{"compound": "monoclinic AgGe2Te3", "space_group": "C2/c", "system": "+1% (010) biaxial strain", "method": "DFT (PBEsol)", "density of states within about 0.4 eV of the Fermi level [states/eV per atom]": 0.433, "energy relative to the unstrained cell [meV/atom]": 1.419, "mean in-plane stress, positive in tension [GPa]": 0.993}